Simulation summary

Crystal & Symmetry & observed & Functional & Result \\
\hline
BaBr$_2$F$_8$ (barium tetrafluorobromate) & I$\bar{4}$ & - & r2SCAN & crystal density 3.98 g/cm3; energy relative to competing phases -56 meV atom⁻¹; cohesive energy E$_c$ 2.93 eV atom⁻¹ \\
Ni$_2$ThSi$_2$ & I4/mmm & density = 8.49 g/cm³ (ThCr2Si2 type, X-ray density, X-ray diffraction) & r2SCAN & crystal density 8.54 g/cm3; energy relative to competing phases 15 meV atom⁻¹; cohesive energy E$_c$ 5.76 eV atom⁻¹; electronic density of states at the Fermi level N(E$_F$) 0.50 per eV per atom \\
ThY$_2$CaTe$_6$ & P$\bar{3}$1m & - & r2SCAN+rVV10 & crystal density 5.60 g/cm3; cohesive energy E$_c$ 4.83 eV atom⁻¹ \\
TiMoCo2Si2 & Pmn21 & - & r2SCAN & crystal density 7.04 g/cm3; energy relative to competing phases -21 meV atom⁻¹; cohesive energy E$_c$ 5.47 eV atom⁻¹; electronic density of states at the Fermi level N(E$_F$) 0.38 per eV per atom \\
Bi$_2$S$_3$ (bismuth(III) sulfide) & P$\bar{3}$c1 & Bi2S3 (Pnma): cohesive energy = 2.89 eV per atom (heats of formation); Bi2S3 (bismuthinite, Pnma): density = 6.8 g/cm³ (specific gravity of mineral) & r2SCAN+rVV10 & crystal density 6.25 g/cm3; energy relative to competing phases 45 meV atom⁻¹; cohesive energy E$_c$ 3.27 eV atom⁻¹ \\
Ta5Zn & P4/mmm & - & r2SCAN & crystal density 15.52 g/cm3; energy relative to competing phases 54 meV atom⁻¹; cohesive energy E$_c$ 6.88 eV atom⁻¹; electronic density of states at the Fermi level N(E$_F$) 0.88 per eV per atom \\
In$_{13}$Zn$_2$Ag$_3$Ni$_6$ & P3m1 & - & r2SCAN & crystal density 8.33 g/cm3; cohesive energy E$_c$ 3.08 eV atom⁻¹; electronic density of states at the Fermi level N(E$_F$) 0.34 per eV per atom \\
InY$_3$N & Pm$\bar{3}$m & - & r2SCAN & crystal density 5.90 g/cm3; energy relative to competing phases -97 meV atom⁻¹; cohesive energy E$_c$ 5.09 eV atom⁻¹; electronic density of states at the Fermi level N(E$_F$) 0.40 per eV per atom \\
Cr$_4$Rb$_2$O$_{13}$ & P2$_1$/c & - & r2SCAN & crystal density 3.03 g/cm3; energy relative to competing phases 20 meV atom⁻¹; cohesive energy E$_c$ 4.63 eV atom⁻¹ \\
Nb$_3$Mg$_2$BiPb$_4$O$_{20}$ & Cm & - & r2SCAN & crystal density 7.35 g/cm3; energy relative to competing phases 47 meV atom⁻¹; cohesive energy E$_c$ 4.98 eV atom⁻¹ \\
Pb$_2$O$_3$ (lead sesquioxide) & P2$_1$/c & density = 10.05 g/cm³ (monoclinic) & r2SCAN & crystal density 9.82 g/cm3; energy relative to competing phases 9 meV atom⁻¹; cohesive energy E$_c$ 3.93 eV atom⁻¹ \\
PdAg$_7$F$_4$ & P2/m & - & r2SCAN & crystal density 8.86 g/cm3; energy relative to competing phases 24 meV atom⁻¹; cohesive energy E$_c$ 3.10 eV atom⁻¹; electronic density of states at the Fermi level N(E$_F$) 0.11 per eV per atom \\
Cd$_7$Mo$_6$C$_4$O$_4$ & P$\bar{3}$m1 & - & r2SCAN & crystal density 8.01 g/cm3; energy relative to competing phases 11 meV atom⁻¹; cohesive energy E$_c$ 4.61 eV atom⁻¹; electronic density of states at the Fermi level N(E$_F$) 0.15 per eV per atom \\
Ga$_2$PtNi$_2$La$_5$Si$_3$BrF & P$\bar{3}$m1 & - & r2SCAN+rVV10 & crystal density 6.56 g/cm3; energy relative to competing phases 47 meV atom⁻¹; cohesive energy E$_c$ 5.30 eV atom⁻¹; electronic density of states at the Fermi level N(E$_F$) 0.59 per eV per atom \\
Y$_2$La$_4$Cs$_2$Ge$_5$Se$_7$ & P1 & - & PBEsol & crystal density 5.21 g/cm3; energy relative to competing phases 141 meV atom⁻¹; electronic density of states at the Fermi level N(E$_F$) 0.17 per eV per atom \\
Pd$_4$Rh$_3$Ti$_6$GeAs$_6$ & R3 & - & r2SCAN & crystal density 7.23 g/cm3; energy relative to competing phases 91 meV atom⁻¹; cohesive energy E$_c$ 4.89 eV atom⁻¹; electronic density of states at the Fermi level N(E$_F$) 0.45 per eV per atom \\
InLa$_2$O$_2$ & I4/mmm & - & r2SCAN+rVV10 & crystal density 6.03 g/cm3; energy relative to competing phases 36 meV atom⁻¹; cohesive energy E$_c$ 6.04 eV atom⁻¹ \\
Sc3BiAs & Pnma & - & r2SCAN & crystal density 6.02 g/cm3; energy relative to competing phases 26 meV atom⁻¹; cohesive energy E$_c$ 4.47 eV atom⁻¹; electronic density of states at the Fermi level N(E$_F$) 0.71 per eV per atom \\
Hf$_3$Pb$_7$O$_{20}$ & Cmmm & - & r2SCAN+rVV10 & crystal density 9.46 g/cm3; cohesive energy E$_c$ 5.13 eV atom⁻¹ \\
ULa$_2$O$_6$ & Immm & - & r2SCAN & crystal density 7.99 g/cm3; energy relative to competing phases -50 meV atom⁻¹; cohesive energy E$_c$ 7.05 eV atom⁻¹ \\
W$_2$CrO$_9$ & P$\bar{1}$ & - & r2SCAN+rVV10 & crystal density 5.97 g/cm3; energy relative to competing phases 32 meV atom⁻¹; cohesive energy E$_c$ 5.94 eV atom⁻¹ \\
Ga$_4$Zn$_3$N$_6$ & P6$_3$mc & - & r2SCAN & crystal density 6.22 g/cm3; energy relative to competing phases 39 meV atom⁻¹; cohesive energy E$_c$ 3.80 eV atom⁻¹ \\
Cr$_5$Ge$_3$ & Cc & - & r2SCAN & crystal density 6.69 g/cm3; energy relative to competing phases 11 meV atom⁻¹; cohesive energy E$_c$ 3.63 eV atom⁻¹; electronic density of states at the Fermi level N(E$_F$) 0.61 per eV per atom \\
PtK$_2$Sb$_2$ & Cmcm & - & r2SCAN+rVV10 & crystal density 5.38 g/cm3; energy relative to competing phases 9 meV atom⁻¹; cohesive energy E$_c$ 3.24 eV atom⁻¹ \\